TiGeO4 (space group Cmmm), (010) surface, 16.3 Å film by HSE => electron affinity 6.12 eV
indium phosphide, (110) film, about 13 Å thick, with Sb for the outermost P by WC => electron affinity 3.97 eV
Al₃As₂Sb (space group P3m1), (112̄0)-oriented surface, 6.2 Å film by GGA-PBE => electron affinity 4.84 eV
GeSb2Se2Te2 (space group R3m), sheet, 1 layer by r²SCANh (remark: doubtful) => electron affinity 3.81 eV